{"formula": "W2MoN3", "sg": "P4/mmm", "xc": "DFT-r2SCAN", "magnetic moment [μ_B/atom]": 0.00}
{"formula": "ScCo2Si2", "sg": "I4/mmm", "xc": "DFT-r2SCAN", "spin polarization of the current (negative for minority spin) [%]": 0.00, "ωp,min over all directions [eV]": 3.54, "largest principal plasma frequency [eV]": 5.12, "ρλ [10⁻¹⁶ Ω m²]": 14.4, "ρλ along the best axis [10⁻¹⁶ Ω m²]": 10.4, "product of bulk resistivity and mean free path along the least favourable axis [10⁻¹⁶ Ω m²]": 17.8}